Computed values

| formula | space group | system | theory | remark | result |
|---|---|---|---|---|---|
| InGaZnO₄ (IGZO) | P2/m, #10 | Os_Ga, Ga and Zn ordered in rows, charge +3, spin 1, about Cs symmetry, nucleus: O with 1 Ga at 1.93 Å, 1 Os at 2.06 Å and 2 Zn at 2.10 Å, 2.06 Å from the atom with the most spin | HSE06 | - | isotropic ¹⁷O hyperfine coupling a 3.06 MHz; axial ¹⁷O hyperfine coupling b (A∥ = a + 2b) 1.79 MHz; net spin on the atom (in its Voronoi cell) 0.034 electrons; net s spin on the atom (in its PAW sphere) -0.001 electrons; net p spin on the atom (in its PAW sphere) 0.008 electrons |
| cyclo-C(CH₂CH₃)CH₂CH₂CHCHCH adsorbed on Ru(0001) | - | - | r²SCAN+rVV10//rev-vdW-DF2 | the same calculation in rev-vdW-DF2 missed its lab check on binding energies | harmonic free energy of adsorption at 10 Pa (200 °C) -1.63 eV; harmonic free energy of adsorption at 10 Pa (300 °C) -1.33 eV; harmonic free energy of adsorption at 10 Pa (400 °C) -1.04 eV |